First-principles data

Q: What does r2SCAN+SOC give for K2MgBeAs2 [#72]?
A: The valence spin splitting is 0.00 meV, the valence spin splitting coefficient α is 0.00 eV Å, the conduction spin splitting is 0.00 meV and the conduction spin splitting coefficient α is 0.00 eV Å.

Q: What does r2SCAN+SOC give for CsSrAsBr6 [#149]?
A: The valence spin splitting is 36 meV, the valence spin splitting coefficient α is 0.14 eV Å and the conduction spin splitting is 120 meV.

Q: What does r2SCAN+SOC give for C10H12Cl2N2 [#14]?
A: The valence spin splitting is 0.00 meV, the valence spin splitting coefficient α is 0.00 eV Å, the conduction spin splitting is 0.00 meV and the conduction spin splitting coefficient α is 0.00 eV Å.

Task: estimate the r2SCAN+SOC result for dicesium oxalate [#14].
Answer: valence spin splitting 0.00 meV, valence spin splitting coefficient α 0.00 eV Å, conduction spin splitting 0.00 meV and conduction spin splitting coefficient α 0.00 eV Å

Task: estimate the r2SCAN+SOC result for C2H3CuN4 [#14].
Answer: valence spin splitting 0.00 meV, valence spin splitting coefficient α 0.00 eV Å, conduction spin splitting 0.00 meV and conduction spin splitting coefficient α 0.00 eV Å

Task: estimate the r2SCAN+SOC result for AgMgAsO4 [#82].
Answer: valence spin splitting 47 meV and conduction spin splitting 0.00 meV

Task: estimate the r2SCAN+SOC result for RbLiSiAs2 [#12].
Answer: valence spin splitting 0.00 meV, valence spin splitting coefficient α 0.00 eV Å, conduction spin splitting 0.00 meV and conduction spin splitting coefficient α 0.00 eV Å

Q: What does r2SCAN+SOC give for K3InF6 [#201]?
A: The valence spin splitting is 0.00 meV, the valence spin splitting coefficient α is 0.00 eV Å, the conduction spin splitting is 0.00 meV and the conduction spin splitting coefficient α is 0.00 eV Å.

Task: estimate the r2SCAN+SOC result for C10H8N2S2 [P21/c].
Answer: valence spin splitting 0.00 meV, valence spin splitting coefficient α 0.00 eV Å, conduction spin splitting 0.00 meV and conduction spin splitting coefficient α 0.00 eV Å

Q: What does r2SCAN+SOC give for SrPtH2Cl8 [#2]?
A: The valence spin splitting is 0.00 meV, the valence spin splitting coefficient α is 0.00 eV Å, the conduction spin splitting is 0.00 meV and the conduction spin splitting coefficient α is 0.00 eV Å.

Task: estimate the r2SCAN+SOC result for C8H11Cl2N3O4 [P-1].
Answer: valence spin splitting 0.00 meV, valence spin splitting coefficient α 0.00 eV Å, conduction spin splitting 0.00 meV and conduction spin splitting coefficient α 0.00 eV Å

Task: estimate the r2SCAN+SOC result for CsNaPbO3 [#63].
Answer: valence spin splitting 0.00 meV, valence spin splitting coefficient α 0.00 eV Å, conduction spin splitting 0.00 meV and conduction spin splitting coefficient α 0.00 eV Å

Task: estimate the r2SCAN+SOC result for Li2AgAsS4 [I-42m].
Answer: valence spin splitting 15 meV and conduction spin splitting 0.00 meV

Q: What does r2SCAN+SOC give for MgAl2Si6O16 [#1]?
A: The valence spin splitting is 2 meV and the conduction spin splitting is 0.00 meV.

Task: estimate the r2SCAN+SOC result for KCuC2 [#131].
Answer: valence spin splitting 0.00 meV, valence spin splitting coefficient α 0.00 eV Å, conduction spin splitting 0.00 meV and conduction spin splitting coefficient α 0.00 eV Å

Task: estimate the r2SCAN+SOC result for KLaPdO3 [C2/m].
Answer: valence spin splitting 0.00 meV, valence spin splitting coefficient α 0.00 eV Å, conduction spin splitting 0.00 meV and conduction spin splitting coefficient α 0.00 eV Å

Q: What does r2SCAN+SOC give for NbAsO4 [#4]?
A: The valence spin splitting is 0.00 meV, the conduction spin splitting is 24 meV and the conduction spin splitting coefficient α is 0.10 eV Å.

Task: estimate the r2SCAN+SOC result for AgTe3I [#53].
Answer: valence spin splitting 0.00 meV, valence spin splitting coefficient α 0.00 eV Å, conduction spin splitting 0.00 meV and conduction spin splitting coefficient α 0.00 eV Å

Q: What does r2SCAN+SOC give for Ag9Si2O8(NO3) [#1]?
A: The valence spin splitting is 3 meV and the conduction spin splitting is 0.00 meV.

Q: What does r2SCAN+SOC give for rubidium germanium tribromide [#160]?
A: The valence spin splitting is 4 meV, the valence spin splitting coefficient α is 0.43 eV Å, the conduction split off energy is 0.16 eV and the conduction spin splitting is 0.00 meV.

Task: estimate the r2SCAN+SOC result for KZnSbS3 [#11].
Answer: valence spin splitting 0.00 meV, valence spin splitting coefficient α 0.00 eV Å, conduction spin splitting 0.00 meV and conduction spin splitting coefficient α 0.00 eV Å

Q: What does r2SCAN+SOC give for LiSr2YTe4 [P2/m]?
A: The valence spin splitting is 0.00 meV, the valence spin splitting coefficient α is 0.00 eV Å, the conduction spin splitting is 0.00 meV and the conduction spin splitting coefficient α is 0.00 eV Å.

Q: What does r2SCAN+SOC give for Pb2Al2Si2O9 [#60]?
A: The valence spin splitting is 0.00 meV, the valence spin splitting coefficient α is 0.00 eV Å, the conduction spin splitting is 0.00 meV and the conduction spin splitting coefficient α is 0.00 eV Å.

Task: estimate the r2SCAN+SOC result for NaPb2AlF8 [#2].
Answer: valence spin splitting 0.00 meV, valence spin splitting coefficient α 0.00 eV Å, conduction spin splitting 0.00 meV and conduction spin splitting coefficient α 0.00 eV Å